Formula, Symmetry, Case, Method, Result, lab value
cubic NiF2 (nickel fluoride), #205, on the lattice of PdF2, HSE06, largest spin moment on one atom 1.837 μB, "unstrained NiF2 (rutile, P42/mnm): ordered moment = 2 μB (for Ni)"
monoclinic BiVSe4, #12, on the lattice of BiTaSe4, rev-vdW-DF2, net magnetic moment 0.05 μB per atom, -